Simulation summary

At the HSE06-D3(BJ)//r²SCAN+rVV10 level, the reaction O-AlMe(OiPr)* + N2O → O-Al(OMe)(OiPr)* + N2 (oxidant's insertion; following O-H* + AlMe2(OiPr) → O-AlMe(OiPr)* + CH4; the grafted Al is bonded to one O and one OH of the surface) on α-cristobalite SiO2(101) with 4.9 single silanols per nm² (1.63 nm² cell) (remark: not checked against measurements) shows an intrinsic activation energy (adsorbed state to transition state) of 2.07 eV, a transition-state energy relative to the separated reactants of 1.79 eV, a reverse barrier height measured from the adsorbed product state of 5.13 eV and an overall energy barrier including desorption (largest rise from any state to a subsequent one) of 2.07 eV.